First-principles data

crystal	symmetry	case	theory	computed lowest direct bandgap [eV]
monoclinic InGa5Se5S	Cm	2D sheet, 1 layer	r2SCAN+D3(BJ)-ATM	2.545
rhombohedral CsHSe	R3m	(11-20) facet, 14.0 Å film	hybrid DFT (HSE06)	3.664